Simulation summary

| formula | space group | case | functional | remark | result |
|---|---|---|---|---|---|
| InSiTe3 | P-31m | two-dimensional (2D) nanosheet, 1-layer | rev-vdW-DF2 | - | hole conductivity effective mass (directional harmonic mean) 0.324 m₀ |
| MgCdHgS3 | Imm2 | - | r2SCAN+rVV10+SOC | - | hole conductivity effective mass (directional harmonic mean) 0.408 m₀ |
| PdHf2S6 | P-1 | - | DFT (r2SCAN) | doubtful | hole conductivity effective mass (directional harmonic mean) 1.176 m₀ |
| ScInS3 | P21/m | - | r2SCAN+rVV10 | - | hole conductivity effective mass (directional harmonic mean) 0.647 m₀ |
| ordered Sn0.625Ge0.375O | Pmm2 | - | DFT (LDA) | doubtful: the gap is so narrow that the bands may be inverted | hole conductivity effective mass (directional harmonic mean) 1.351 m₀ |
| ScInAlN3 | C2/c | - | DFT (r2SCAN) | - | hole conductivity effective mass (directional harmonic mean) 0.621 m₀ |
| ordered Cd0.8Zn0.2Se0.1S0.7Te0.2 | C2 | - | GLLB-SC | - | hole conductivity effective mass (directional harmonic mean) 0.571 m₀ |
| ordered CsAu2As0.5P0.5 | Amm2 | - | DFT (r2SCAN) | doubtful | hole conductivity effective mass (directional harmonic mean) 0.608 m₀ |
| ordered Cd0.5Mg0.25Zn0.25O | P1 | - | DFT (r2SCAN) | - | hole conductivity effective mass (directional harmonic mean) 0.631 m₀; excess enthalpy over a mechanical mixture of Cm CdZnO2 and Cm CdMgO2 -0.552 meV per atom |
| K2Au2ZrTe4 | C222 | - | BLYP | doubtful | hole conductivity effective mass (directional harmonic mean) 0.782 m₀ |
| Ga4In2Te5Se | Cm | two-dimensional (2D) nanosheet, 2-layer slab | r2SCAN+D3(BJ) | - | hole conductivity effective mass (directional harmonic mean) 0.669 m₀ |
| InAlO3 | Cmc21 | - | TASK | - | hole conductivity effective mass (directional harmonic mean) 1.811 m₀; median energy of optical excitations 12.53 eV |